{"compound": "Ba4 Mn3 O10", "space_group": "Cmce", "method": "DFT (r2SCAN)", "largest altermagnetic splitting [eV]": 0.07, "mean altermagnetic splitting [eV]": 0.008, "lead of the best altermagnetic order over the best other [meV per magnetic atom]": -0.3}
{"compound": "B1 Ga1 O6 Sn2", "space_group": "P21/c", "method": "r²SCAN+rVV10", "formation energy [eV per atom]": -1.99}
{"compound": "Bi1 Fe1 O3", "space_group": "Pm", "method": "hybrid DFT (HSE06)", "computed band gap [eV]": 3.11}
{"compound": "Li2FeCrO4", "space_group": "I-4m2", "method": "r²SCAN+U", "shear modulus [GPa]": 106, "Young's modulus [GPa]": 257}
{"compound": "B3 N1 O3", "space_group": "P63/m", "method": "hybrid DFT (HSE06)", "computed least direct gap [eV]": 6.15}
{"compound": "α-LiMgP", "method": "DFT (r2SCAN)", "density [g/cm³]": 1.92, "energy above competing phases [meV/atom]": -89, "cohesive energy [eV/atom]": 3.13}
{"compound": "Ba2 H3 La1 O6 Ti3", "space_group": "P-3m1", "method": "DFT (r2SCAN)", "bulk modulus [GPa]": 121}
{"compound": "Nb1 O5 Ru1", "space_group": "Cc", "method": "r²SCAN+rVV10", "largest atomic moment [μB]": 1.10, "magnetisation [T]": 0.00, "lead of parallel spins over the best other order [meV per magnetic atom]": -215}
{"compound": "ZnGeSiO5", "space_group": "Pnma", "method": "DFT (r2SCAN)", "net magnetic moment [μB per atom]": 0.00}
{"compound": "Ca3 Mo1 O5", "space_group": "P1", "method": "DFT (r2SCAN)", "formation energy [eV per atom]": -2.80}
{"compound": "Ba2 Mo1 O6 Ta1", "space_group": "Fm-3m", "method": "DFT (r2SCAN)", "net magnetic moment [μB per atom]": 0.00}
{"compound": "O5 Sc2 Sr2", "space_group": "Pbcm", "method": "DFT (r2SCAN)", "volume [Å³ per atom]": 14.9}
{"compound": "K1 Sb1", "space_group": "P21/c", "lab value": "band gap 0.9 eV", "method": "LAK", "computed least direct gap [eV]": 0.95}
{"compound": "Nb1 Sn2 Ti1", "space_group": "C2", "method": "DFT (r2SCAN)", "volume [Å³ per atom]": 20.3}
{"compound": "Be2 N6 Si3 Zn1", "space_group": "C222", "method": "DFT (r2SCAN)", "electronic permittivity by r2SCAN": 4.51}
{"compound": "B1 Ir1 Mn1", "space_group": "Pnma", "method": "DFT (r2SCAN)", "density [g/cm³]": 12.31, "energy above competing phases [meV/atom]": -28, "cohesive energy [eV/atom]": 5.96, "states at Fermi level [per eV per atom]": 0.29}
{"compound": "Ir5 Mn3", "space_group": "Cmmm", "method": "DFT (r2SCAN)", "net magnetic moment [μB per atom]": 0.26}
{"compound": "ZnO", "space_group": "P63/mmc", "lab value": "ZnO (P63mc): cohesive energy 173.8 kcal/mol (atomization energy per formula unit); ZnO (zincite, P63mc): density 5.68 g/cm³ (specific gravity)", "method": "DFT (r2SCAN)", "density [g/cm³]": 6.86, "energy above competing phases [meV/atom]": 194, "cohesive energy [eV/atom]": 3.57}
{"compound": "Cu1 N1 O6 W1", "space_group": "P-1", "method": "r²SCAN+rVV10", "remark": "the magnetic order is undecided", "net magnetic moment [μB per atom]": 0.11}
{"compound": "Ba1 S2 Se1", "space_group": "P-421m", "system": "(100) facet", "method": "r²SCAN+rVV10", "surface energy [J/m²]": 0.58}
{"compound": "As2 Se5 Zr1", "space_group": "P-1", "method": "r²SCAN+rVV10", "density [g/cm³]": 4.77, "energy above competing phases [meV/atom]": 32, "cohesive energy [eV/atom]": 3.85}
{"compound": "V6PS", "space_group": "Pm-3", "method": "DFT (r2SCAN)", "computed band gap [eV]": 0.00}
{"compound": "Cl3 Cr1 H4 N1", "space_group": "Cc", "method": "HSE06+D3", "computed least direct gap [eV]": 2.81, "density [g/cm³]": 2.32}
{"compound": "TiCrSn4", "space_group": "F222", "method": "DFT (r2SCAN)", "computed band gap [eV]": 0.00}
{"compound": "Co1 Ge1 Ni1", "space_group": "Pnma", "system": "(001) facet", "method": "DFT (r2SCAN)", "surface energy [J/m²]": 1.68}
{"compound": "Hg1 Pd3 Te4", "space_group": "C2/m", "method": "r²SCAN+rVV10", "bulk modulus [GPa]": 33}
{"compound": "Be1 Ni3 O4", "space_group": "R3m", "method": "hybrid DFT (HSE06)", "net magnetic moment [μB per atom]": 0.00}
{"compound": "Sr2ScCrAsO3", "space_group": "P4/nmm", "system": "(001) surface", "method": "DFT (r2SCAN)", "surface energy [J/m²]": 0.92}
{"compound": "Ba1 N1 S4 V3", "space_group": "P21/c", "method": "DFT (r2SCAN)", "density [g/cm³]": 3.97, "energy above competing phases [meV/atom]": 81, "cohesive energy [eV/atom]": 5.10}
{"compound": "Ti2(CN2)N2", "space_group": "C2/m", "method": "r²SCAN+rVV10", "net magnetic moment [μB per atom]": 0.00}
{"compound": "rock-salt SrSe", "space_group": "Fm-3m", "system": "(100) facet", "method": "DFT (r2SCAN)", "surface energy [J/m²]": 0.41}
{"compound": "ordered K0.5Na0.5Mn2AsTe", "space_group": "Amm2", "method": "r²SCAN+rVV10", "net magnetic moment [μB per atom]": 0.00}